Calculations on hexagonal RhCu7 [P-6m2, No. 187] with DFT (PBEsol) yield a formation energy of 0.26 eV/atom.

Calculations on tetragonal LaOs2In2B [P4/mmm, No. 123] with DFT (PBEsol) yield a formation energy of -0.20 eV/atom.

With DFT (PBEsol), we obtain for HfAu4Zn [C2/m] a formation energy of -0.41 eV/atom.

Calculations on tetragonal Mn3Co3Pt2Ni2 [P4mm, No. 99] with PET-OMat-S (machine-learned potential) yield a formation energy of -0.07 eV/atom.

With DFT (PBEsol), we obtain for orthorhombic TiRuBi2O8 [Amm2, No. 38] a formation energy of -1.62 eV/atom.

With hybrid DFT (HSE06), we obtain for HfAu4Ag [C2/m] a formation energy of -0.29 eV/atom.

With SevenNet-0 (machine-learned potential), we obtain for orthorhombic CaZn2O3 [Immm, No. 71] a formation energy of -1.86 eV/atom.

Calculations on GeSnPAs [I212121] with DFT (r2SCAN) (remark: doubtful: it includes the strain energy of another functional's geometry) yield a formation energy of 0.18 eV/atom.

Calculations on tetragonal ZrTiSn2Se2 [P4mm, No. 99] with revTPSS yield a formation energy of -0.81 eV/atom.

With AM05, we obtain for trigonal PbCo2F6 [P-31m, No. 162] (remark: doubtful: it includes the strain energy of another functional's geometry) a formation energy of -1.75 eV/atom.

Calculations on Mg3Hg4Se7 [R3m] with DFT (PBEsol) yield a formation energy of -0.63 eV/atom.

Calculations on tetragonal TiTaRu2Si4 [P4mm, No. 99] with PET-OMat-S (machine-learned potential) yield a formation energy of -0.40 eV/atom.